DFT results

transition-state theory on rev-vdW-DF2//r2SCAN+rVV10 (no better than guessing on published processes) predicts that the initial uptake of tetraisopropoxohafnium after the inhibitor acetic acid (100 Pa; a full layer wherever it stays) on bare W(110) versus amorphous SiO2 with 4.1 OH per nm² (precursor at 10 Pa) (remark: this method missed its lab check on sticking probabilities; first steps on ideal surfaces, not a film's selectivity; one patch of a glass that a learned potential made; the slab has a lower form; this approach missed its lab check on selectivity; uptake on SiO2 is rough; uptake on W(110) is rough) has a log10 of the uptake rate on W(110) over that on SiO2 (150 °C) of -49.6.